Q: What does r2SCAN give for CaSc2ZrO6 (R3) (applied [11-20]–[0001] shear of +2.4%)?
A: The theoretical band gap is 4.86 eV.

Q: What does HSE06 give for CdPb2Se3 (P-3m1)?
A: The theoretical band gap is 0.95 eV.

Task: estimate the HSE06 result for B2PSb (R3m).
Answer: theoretical band gap 0.95 eV

Q: What does HSE06 give for Ba3As5PN8O6 (P1)?
A: The theoretical band gap is 4.76 eV.